Computed values

Crystal  Symmetry  experiment  Theory  Result
Mg2NiMnO4  P4/mmm  -  DFT (PBE)  density 4.78 g/cm3; decomposition energy (negative if stable) 204 meV per atom; E_coh per atom 4.83 eV per atom; D(E_F) 0.31 per eV per atom
Cd3Cr2O6  C2/m  -  r2SCAN+U  density 6.76 g/cm3
KBaBi2O6  Fm-3m  -  DFT (r2SCAN)  density 7.36 g/cm3; decomposition energy (negative if stable) -3 meV per atom; E_coh per atom 4.11 eV per atom; D(E_F) 0.07 per eV per atom
TlGa2F7  C2/m  -  r2SCAN+rVV10  density 5.66 g/cm3; E_coh per atom 4.21 eV per atom
Ca2Ni5O8  Immm  -  PBE+U  density 5.06 g/cm3; D(E_F) 0.51 per eV per atom
SrCaGa3Al  P3m1  -  DFT (r2SCAN)  density 4.37 g/cm3; decomposition energy (negative if stable) 37 meV per atom; D(E_F) 0.16 per eV per atom
antifluorite Li2S  Fm-3m  density 1.66 g/cm³ (given as specific gravity), cohesive energy 247.9 kcal/mol, or 3.583 eV per atom (experimental atomization energy per formula unit)  r2SCAN+rVV10  density 1.67 g/cm3; E_coh per atom 3.62 eV per atom
BaCuAs  P63/mmc  -  DFT (PBEsol)  density 6.32 g/cm3; D(E_F) 0.118 per eV per atom
Na5CuO2S  P4/mmm  -  DFT (r2SCAN)  density 2.43 g/cm3; decomposition energy (negative if stable) -14 meV per atom; E_coh per atom 3.26 eV per atom
PdMoF6  R-3  -  r2SCAN+U  density 4.75 g/cm3; decomposition energy (negative if stable) -1 meV per atom
LiHo(CN2)2  Pnma  -  r2SCAN+rVV10  density 3.97 g/cm3
Au2AsS2  P-1  -  r2SCAN+rVV10  density 7.38 g/cm3; decomposition energy (negative if stable) 69 meV per atom; E_coh per atom 3.41 eV per atom
MnPt2Cu  P4/mmm  -  DFT (r2SCAN)  density 15.02 g/cm3; decomposition energy (negative if stable) 19 meV per atom; E_coh per atom 5.09 eV per atom; D(E_F) 0.34 per eV per atom
Li2BaCaN2  P21/m  -  DFT (r2SCAN)  density 3.75 g/cm3; decomposition energy (negative if stable) 22 meV per atom; E_coh per atom 3.44 eV per atom
LiH6AsO6  P1  -  r2SCAN+rVV10  density 3.09 g/cm3; decomposition energy (negative if stable) -3 meV per atom; E_coh per atom 3.88 eV per atom
LiFeF4  P-1  -  r2SCAN+U  density 3.46 g/cm3; decomposition energy (negative if stable) 30 meV per atom